According to PBE, H substituting for O in Ge2N2O in Cmc21 (16.7% H) has a net magnetic moment of the simulation cell (spin only) of 1 μ_B and a max. atomic spin moment ms of 0.116 μ_B.
According to PBE, HfTiN2 in P4/mmm (remark: doubtful: it includes the strain energy of another functional's geometry) has a formation energy from the elements of -1.62 eV/atom.
According to r2SCAN, ilmenite NaSbO3(10-11) in R-3 (18.0 Å film) (remark: doubtful: it includes the strain energy of another functional's geometry) has a surface energy per unit area of 1.14 J m⁻².
At the PBEsol level, VPtSi(110) in F-43m (4.1 Å film) shows a surface energy per unit area of 1.98 J m⁻².
According to AM05, the (11-20) surface of TaPbSe2 in P-6m2 (8.5 Å film) (remark: doubtful: it includes the strain energy of another functional's geometry) has a surface energy per unit area of 0.93 J m⁻².
At the SevenNet-l3i5 (machine-learned potential) level, LaYO3 in R32 shows a formation energy from the elements of -3.44 eV/atom.
At the PBE level, SnSi7C8 in Pm shows a formation energy from the elements of -0.08 eV/atom.
At the PBEsol level, MgZnO2(11-20) in R3m (6.5 Å film) shows an EA of 3.27 eV.